Calculated properties

[r²SCAN+rVV10//rev-vdW-DF2] Ru(cyclo[C(CH2CH2)CHCHCHCH]) adsorbed on Al/Ru-terminated RuAl(110) (remark: the same calculation in rev-vdW-DF2 missed its lab check; the slab's lower magnetic state isn't used): formation energy referenced to solid Ru and gas-phase CH4 and H2 = 7.10 eV
[r²SCAN+rVV10//rev-vdW-DF2] CH3NCH on the Si-terminated IrSi(011) surface (axes b < a < c) with a precoverage of 7.6 Si per nm², 1.57 nm² of surface per periodic cell (remark: the same calculation in rev-vdW-DF2 missed its lab check on clean surfaces): formation energy relative to CH4(g), NH3(g) and H2(g) = 0.65 eV, ΔΔE_ads vs. clean surface (positive = weaker binding) = -0.96 eV
[optB88-vdW//rev-vdW-DF2] H adatom on Al/Ni-terminated NiAl(110) with 4.3 N(CH3)2 per nm² preadsorbed, 0.94 nm² of surface per periodic cell (remark: the same calculation in rev-vdW-DF2 missed its lab check on clean surfaces): ΔE_form, H2(g) reference = -0.36 eV, ΔΔE_ads vs. clean surface (positive = weaker binding) = -0.11 eV
[HISS] N on O's site in amorphous In-Ga-Zn oxide (In:Ga:Zn = 2:3:1), at an O site originally bonded to Ga at 1.98 Å, In at 2.14 Å, In at 2.20 Å, In at 2.28 Å, Fermi level at the conduction band minimum, against ½N2 and ½O2 (remark: a learned potential made the glass; not checked against measurements, and a related check on crystals missed; one site in one model): defect formation energy E^f[X^q] for q = +1 = 5.14 eV
[optB88-vdW//rev-vdW-DF2] SiHF2 adsorbed on Ir(100) (remark: the same calculation in rev-vdW-DF2 missed its lab check): formation energy relative to HF(g), SiH4(g) and H2(g) = -3.97 eV
[HSE06] Zn on Hf's site near the interface of amorphous HfO2 on amorphous InGa3Zn2O8, 1.3 Å into the amorphous HfO2 from interface 2, at a site bonded to 6 O, Fermi level at the VBM of amorphous InGa3Zn2O8, against hcp Zn and hcp Hf (remark: one site in one model; not converged with the cell's size; a hybrid's energy for a metal is a doubtful reference; not checked against measurements): E^f (q = +2) = 6.58 eV, E^f (q = -2) = 12.33 eV
[r2SCAN] H_i near the SiO2/Si0.5Ge0.5(001) interface, Si0.5Ge0.5 strained to Si, 8.6 Å into the Si0.5Ge0.5 from interface 1, bonded to 1 Ge + 1 Si at charge +1, bonded to 1 Si at charge -1, Fermi level at the VBM of Si0.5Ge0.5, against H2 molecules (remark: one site in one model; not checked against measurements): E^f (q = -1) = 1.58 eV
[rev-vdW-DF2] Rh(CH2CHCH2)(CO) on the (100) surface of rhodium (remark: this method missed its lab check): ΔE_form (ref. Rh(s), CH4(g), H2O(g), H2(g)) = 3.07 eV
[r²SCAN+rVV10//rev-vdW-DF2] Ni(C2H5)Cl on the Al-terminated (10-11) surface of Ni2Al3 (remark: the same calculation in rev-vdW-DF2 missed its lab check): ΔE_form (ref. Ni(s), CH4(g), HCl(g), H2(g)) = -1.42 eV
[optB88-vdW//rev-vdW-DF2] acac adsorbed on Al/Cu-terminated η2-CuAl(001) (axes b < c < a), acac: acetylacetonate (remark: the same calculation in rev-vdW-DF2 missed its lab check): formation energy relative to CH4(g), H2O(g) and H2(g) = 2.60 eV
[r²SCAN+rVV10//rev-vdW-DF2] CH2NH2 adsorbed on Al/Cu-terminated θ-CuAl2(101) (remark: the same calculation in rev-vdW-DF2 missed its lab check): formation energy relative to CH4(g), NH3(g) and H2(g) = 0.54 eV
[HISS] an O vacancy near the interface of GeO2 on Ge(001), 2.7 Å into the amorphous GeO2 from interface 1, at a site bonded to 2 Ge, Fermi level at the VBM of Ge, against O2 molecules (remark: one site in one model; not checked against measurements): E^f (q = 0) = 3.79 eV